DFT results

Q: What does r2SCAN give for HfZrB4 (space group P6/mmm)?
A: The density of states within about 0.2 eV of the Fermi level is 0.099 states/eV per atom.

Q: What does WC give for A15 Nb3Al (space group Pm-3n) (at 3 GPa)?
A: The density of states within about 0.2 eV of the Fermi level is 1.511 states/eV per atom.

Q: What does OFR2 give for trigonal Zr₆O₂N (space group #162)?
A: The density of states within about 0.2 eV of the Fermi level is 0.471 states/eV per atom.

Task: estimate the optB88-vdW result for monoclinic Mn-Fe-Co compound MnFe₃Co₂ (space group #6).
Answer: density of states within about 0.2 eV of the Fermi level 1.178 states/eV per atom, spin polarisation near the Fermi level 11.59 % and largest spin moment on one atom 2.479 μB

Task: estimate the r2SCAN result for Ti3Pd2PtIn3 (space group P-62m) (+3.6% uniaxial strain along [0001]).
Answer: density of states within about 0.2 eV of the Fermi level 0.454 states/eV per atom, spin polarisation near the Fermi level 27.20 %, largest spin moment on one atom 0.482 μB and uniaxial stress, positive in tension 2.718 GPa

Q: What does r2SCAN give for Ti7Cu (space group I4/mmm)?
A: The density of states within about 0.2 eV of the Fermi level is 1.298 states/eV per atom.

Q: What does PBEsol give for Cu6Ga2BiSb (space group P-6m2) (remark: doubtful)?
A: The density of states within about 0.2 eV of the Fermi level is 0.419 states/eV per atom.

Q: What does PBEsol give for hexagonal lanthanum palladium arsenide (La₂PdAs₂) (space group #194) (at a pressure of 1.5 GPa)?
A: The density of states within about 0.2 eV of the Fermi level is 0.231 states/eV per atom.

Task: estimate the PBEsol result for tetragonal strontium zirconium antimonide (SrZrSb) (space group #139) (under biaxial strain of +2.4% in the (001) plane).
Answer: density of states within about 0.2 eV of the Fermi level 1.039 states/eV per atom, energy relative to the unstrained cell 9.839 meV/atom and mean in-plane stress, positive in tension 2.180 GPa

Task: estimate the PBEsol result for PtIn4 (space group Im-3m) (remark: doubtful).
Answer: density of states within about 0.2 eV of the Fermi level 0.541 states/eV per atom

Q: What does AM05 give for tetragonal Rb₂MoBr₅I (space group #107)?
A: The density of states within about 0.2 eV of the Fermi level is 0.635 states/eV per atom, the spin polarisation near the Fermi level is 100 % and the largest spin moment on one atom is 1.718 μB.

Task: estimate the r2SCAN result for LaNiGa5 (space group P4/mmm).
Answer: density of states within about 0.2 eV of the Fermi level 0.391 states/eV per atom, shear modulus (Hill average) 48.04 GPa, Young's modulus (Hill average) 120.2 GPa, elastic constant C11 160.2 GPa, elastic constant C12 36.57 GPa and elastic constant C13 42.53 GPa

Q: What does r2SCAN+rVV10 give for hexagonal Zr₃Ru₃Ge₂Si (space group #189)?
A: The density of states within about 0.2 eV of the Fermi level is 0.413 states/eV per atom.

Task: estimate the LDA result for orthorhombic uranium iron selenide (UFeSe₃) (space group #63).
Answer: density of states within about 0.2 eV of the Fermi level 1.737 states/eV per atom, spin polarisation near the Fermi level 91.17 % and largest spin moment on one atom 1.790 μB

Q: What does LDA give for ScSiSe3 (space group Cmc21) (on the lattice of ScGeSe3)?
A: The density of states within about 0.2 eV of the Fermi level is 0.235 states/eV per atom.

Q: What does LDA give for C15 NbCo2 (space group Fd-3m) (-3.6% uniaxial strain along [111], other dimensions held)?
A: The density of states within about 0.2 eV of the Fermi level is 1.511 states/eV per atom.